First-principles data

the In-Cu-Sn compound InCu2Sn4 in R-3m (ε_biax = -2% in the (11-20) plane) was studied in DFT (r2SCAN), where its lowest optical phonon frequency at Γ (imaginary shown as negative) equals 53.99 cm-1. Within DFT (PBEsol), V4Si3Ge in R3 is found to have an average volume per atom of 13 Å^3/atom. barium strontium gallium oxide (BaSrGa4O8) in P-31m was studied in DFT (PBEsol), where its elastic constant C44 equals 41.76 GPa, its frequency of the highest optical mode at Γ in the computed cell equals 838.7 cm-1, its Poisson's ratio (Hill) equals 0.330, its polycrystalline longitudinal elastic wave velocity vl equals 5.363 km s⁻¹, its polycrystalline transverse sound velocity equals 2.700 km s⁻¹ and its Debye temperature from elastic constants equals 370.0 K. Na6OTe2 in Fm-3m was studied in DFT (PBEsol), where its electron effective mass equals 0.15 m₀.